Simulation summary

With r²SCAN, we obtain for YRu2GeC (Cmcm) (remark: metallic, and in good metals electrons carry most of the heat) a bulk modulus divided by modulus of rigidity of 2.51, a speed of longitudinal sound waves of 5.87 km/s, a transverse elastic wave velocity v_t of 3.00 km/s, an average speed of sound of 3.36 km/s, a Debye temperature θ_D of 400 K and a lower limit of lattice thermal conductivity of 1.1 W/(m·K).

With GW (G0W0@r2SCAN), we obtain for orthorhombic BaVS₃ (Cmc2₁) a theoretical smallest direct band-gap energy E_g,dir of 1.03 eV, a theoretical E_g (with SOC) of 1.03 eV, a renormalisation factor Z at the valence-band maximum of 0.66 and a QP renormalization factor Z_CBM of 0.67.

With r2SCAN+rVV10, we obtain for C₁₂H₉InO₆ (Pmc2₁) a hole effective mass along the b axis of 1.1 mₑ and a hole effective mass along the c axis of 2.2 mₑ.

With r²SCAN, we obtain for K₂PtTe₃O₁₂ (R3̄m) a K 3p orbital occupancy per atom of 6.0, a mean energy of the filled potassium 3p states measured from the valence band edge of -12.25 eV, a Pt 5d orbital occupancy per atom of 7.5, a mean energy of the filled platinum 5d states measured from the valence band edge of -3.66 eV, a Te 5s orbital occupancy per atom of 0.7 and a mean energy of the filled tellurium 5s states measured from the valence band edge of -10.73 eV.

With r2SCAN+rVV10, we obtain for Cs₂Ag₂ThS₄ (C2/m) an electric field gradient (EFG) V_zz at cesium nuclei of -6.94 ×10²¹ V/m², a cesium electric field gradient (EFG) asymmetry parameter of 0.12, a size of the Cs NMR quadrupolar coupling C_Q of 0.575 MHz, a highest-frequency Cs NQR line of 0.123 MHz, an electric field gradient (EFG) V_zz at silver nuclei of -1.76 ×10²¹ V/m² and a silver electric field gradient (EFG) asymmetry parameter of 0.38.

With r2SCAN shifted to the HSE06 gap, we obtain for K2IF5 (P-1) an energy at which direct absorption first reaches 1 per micrometre of 4.74 eV, a theoretical optical absorption onset relative to E_g of 0.22 eV, an energy at which direct absorption first reaches 10 per micrometre of 4.82 eV, a direct absorption coefficient at 589 nm of 0.00 per μm and an ideal solar conversion efficiency of a 0.5 micron thick PV cell without phonon-assisted absorption of 0.0 %.

With r²SCAN, we obtain for Sr₂Ni₃PdGe₄ (P4̄m2) a D(E_F) of 0.53 per eV per atom.

With r²SCAN, we obtain for Hf₂TiNi₄As₄ (Pm) a 5d-projected local density of states at the Fermi level per eV per hafnium atom of 0.25, a 3d-projected local density of states at the Fermi level per eV per titanium atom of 0.50, a 3d-projected local density of states at the Fermi level per eV per nickel atom of 0.17, a 4s-projected local density of states at the Fermi level per eV per arsenic atom of 0.005 and a 4p-projected local density of states at the Fermi level per eV per arsenic atom of 0.060.